Calculated properties

Task: estimate the SCAN result for CsCl-type lithium iodide.
Answer: energy relative to the rocksalt structure 303.2 meV/atom

Task: estimate the GGA-PBEsol result for wurtzite magnesium selenide in No. 186.
Answer: energy relative to the rocksalt structure 44.41 meV/atom